Simulation summary

PBE+D3(BJ) gives Se (space group P3₁21) (+1% (0001) biaxial strain) a frequency of the lowest Γ-point optical mode (negative values denote imaginary frequencies) of 123.3 cm⁻¹.
GGA-PBEsol predicts that NbScO₄ (space group P4̄m2) has a frequency of the lowest Γ-point optical mode (negative values denote imaginary frequencies) of -139.8 cm⁻¹.
GGA-PBEsol predicts that a sheet of HfSeTe (+3% biaxial strain in its plane) has a frequency of the lowest Γ-point optical mode (negative values denote imaginary frequencies) of 79.39 cm⁻¹.
PET-OMat-S (machine-learned potential) predicts that In4PAs3 (space group P3m1) has a frequency of the lowest Γ-point optical mode (negative values denote imaginary frequencies) of 35.96 cm⁻¹.
PET-OMAD-S (machine-learned potential) gives In3Ga2AlP6 (space group Cm) a frequency of the lowest Γ-point optical mode (negative values denote imaginary frequencies) of 52.26 cm⁻¹.
MACE-MPA-0 (machine-learned potential) gives HfZrPb₂O₆ (space group I4mm) a frequency of the lowest Γ-point optical mode (negative values denote imaginary frequencies) of -65.70 cm⁻¹.
GGA-PBEsol gives GeSiO₄ (space group Pmn2₁) (shear strain of +3% between the [001] and [100] directions) a frequency of the lowest Γ-point optical mode (negative values denote imaginary frequencies) of 177.3 cm⁻¹.
GGA-PBEsol predicts that hexagonal La₂O₃ (space group P3̄m1) (+1.5% equibiaxial strain in (101̄0), other strain components zero) has a frequency of the lowest Γ-point optical mode (negative values denote imaginary frequencies) of 98.86 cm⁻¹, a mean high-frequency relative permittivity of 4.833 and an orientationally averaged refractive index in the long-wavelength limit of 2.198. In experiments on unstrained La2O3 (P-3m1), the electronic permittivity is 4 (from refractive index squared) and the refractive index is 2.
GGA-PBEsol gives In₂CaTe₄ (space group I4̄) a frequency of the lowest Γ-point optical mode (negative values denote imaginary frequencies) of 47.25 cm⁻¹, a mean high-frequency relative permittivity of 9.306 and an orientationally averaged refractive index in the long-wavelength limit of 3.050.
SevenNet-0 (machine-learned potential) predicts that W₂ZrN₃ (space group I4/mmm) has a frequency of the lowest Γ-point optical mode (negative values denote imaginary frequencies) of -122.5 cm⁻¹.
MACE-MPA-0 (machine-learned potential) predicts that RuTiBa₂O₆ (space group Amm2) has a frequency of the lowest Γ-point optical mode (negative values denote imaginary frequencies) of 19.04 cm⁻¹.
GGA-PBEsol gives WTa (space group Cmmm) (uniaxial [010] strain of -4.5%) a frequency of the lowest Γ-point optical mode (negative values denote imaginary frequencies) of 129.4 cm⁻¹.
DFT-LDA gives 2H-MoTe₂ (pressure: 1.5 GPa) a frequency of the lowest Γ-point optical mode (negative values denote imaginary frequencies) of 34.69 cm⁻¹.
GGA-PBE gives Ga₂PAs (space group P3m1) a frequency of the lowest Γ-point optical mode (negative values denote imaginary frequencies) of 53.49 cm⁻¹.
PET-OMat-S (machine-learned potential) gives Fe2Co5Ni (space group P4/mmm) a frequency of the lowest Γ-point optical mode (negative values denote imaginary frequencies) of 61.92 cm⁻¹.
PET-MAD-S 1.6 (machine-learned potential) predicts that SnSi₃Ge₄ (space group P4̄m2) (uniaxial [001] strain of +0.8%) has a frequency of the lowest Γ-point optical mode (negative values denote imaginary frequencies) of 62.48 cm⁻¹.
GGA-PBEsol gives HgZnSSe (space group R3m) a frequency of the lowest Γ-point optical mode (negative values denote imaginary frequencies) of 32.46 cm⁻¹.
DFT-LDA predicts that VTaC₂ (space group P6₃mc) has a frequency of the lowest Γ-point optical mode (negative values denote imaginary frequencies) of 96.49 cm⁻¹.
GGA-PBE gives Si₂GeSn (space group P3m1) (pressure: 4 GPa) a frequency of the lowest Γ-point optical mode (negative values denote imaginary frequencies) of 44.06 cm⁻¹.
MACE-MPA-0 (machine-learned potential) predicts that Co2Pd (space group P-3m1) (-3% biaxial strain in the (0001) plane, other dimensions held) has a frequency of the lowest Γ-point optical mode (negative values denote imaginary frequencies) of 110.7 cm⁻¹.
r²SCAN predicts that cubic ZrBaO₃ (space group Pm3̄m) (initial space group Amm2) has a frequency of the lowest Γ-point optical mode (negative values denote imaginary frequencies) of 104.8 cm⁻¹, a mean high-frequency relative permittivity of 4.482, an orientationally averaged refractive index in the long-wavelength limit of 2.117 and a birefringence Δn (ne − no) of 0.000. Measurements on ZrBaO3 (Pm-3m) find an electronic permittivity of 4.
vdW-DF-C09 gives PdGe (space group P6₃/mmc) (remark: doubtful: it relaxed to a cell whose proportions differ from the given one's by over 8%) a frequency of the lowest Γ-point optical mode (negative values denote imaginary frequencies) of 94.06 cm⁻¹.
EAM (force field) predicts that Cu₆TaTi (space group Pmm2) (remark: doubtful: it relaxed to a cell whose proportions differ from the given one's by over 8%) has a frequency of the lowest Γ-point optical mode (negative values denote imaginary frequencies) of 90.18 cm⁻¹.
GGA-PBEsol predicts that Zn2SSe (space group P3m1) (+4.5% biaxial strain in the (0001) plane) has a frequency of the lowest Γ-point optical mode (negative values denote imaginary frequencies) of 33.18 cm⁻¹.
r²SCAN+rVV10 predicts that HgAs₂O₆ (space group P3̄1m) has a frequency of the lowest Γ-point optical mode (negative values denote imaginary frequencies) of 104.4 cm⁻¹.
GGA-PBE predicts that chalcopyrite MgSnAs2 (space group I-42d) has a frequency of the lowest Γ-point optical mode (negative values denote imaginary frequencies) of 61.02 cm⁻¹.
GGA-PBEsol gives a sheet of WS₂ (biaxially strained in plane by +1%) a frequency of the lowest Γ-point optical mode (negative values denote imaginary frequencies) of 293.9 cm⁻¹.
PBE+D3(BJ) predicts that Al₂PCl₂Br (space group P2/m) (shear strain of +1.5% between the [001] and [010] directions) (remark: doubtful: the cell may not be fully relaxed) has a frequency of the lowest Γ-point optical mode (negative values denote imaginary frequencies) of 16.28 cm⁻¹.
SevenNet-l3i5 (machine-learned potential) predicts that CsO (space group Immm) has a frequency of the lowest Γ-point optical mode (negative values denote imaginary frequencies) of 58.36 cm⁻¹.
PET-OMAD-S (machine-learned potential) gives TeMoO₆ (space group P4mm) (in the unit cell of WMoO₆) a frequency of the lowest Γ-point optical mode (negative values denote imaginary frequencies) of -176.7 cm⁻¹.
PET-OMat-S (machine-learned potential) predicts that Ga₂Cr₃Nb₃ (space group Pmm2) has a frequency of the lowest Γ-point optical mode (negative values denote imaginary frequencies) of 111.1 cm⁻¹.
DFT-LDA predicts that cubic BP (-3% (001) biaxial strain) has a frequency of the lowest Γ-point optical mode (negative values denote imaginary frequencies) of 865.0 cm⁻¹.